Rb2VO(P2O7) in Pnma
functional: r2SCAN+U
rubidium 4p occupation number per atom: 6.0
band center ε_4p − E_VBM of occupied Rb states: -9.74 eV
vanadium 3d occupation number per atom: 3.0
band center ε_3d − E_VBM of occupied V states: -3.30 eV
phosphorus 3p occupation number per atom: 1.1
band center ε_3p − E_VBM of occupied P states: -6.38 eV

MnF2 in P42/nmc
functional: r2SCAN+U
electron effective mass: 0.50 m₀

SrZnOS in Cmc21
functional: r²SCAN
absolute value of eQV_zz/h at the zinc nucleus: 17.5 MHz
highest ν_NQR(Zn): 5.10 MHz
zz component of the O electric-field-gradient tensor in its principal axis system: 6.69 ×10²¹ V/m²
(V_xx − V_yy)/V_zz at the O site: 0.62
absolute value of eQV_zz/h at the oxygen nucleus: 4.14 MHz
highest ν_NQR(O): 1.17 MHz

Sr2VCl6 in P21/c
functional: r2SCAN+U+rVV10
μ_0M: 0.16 T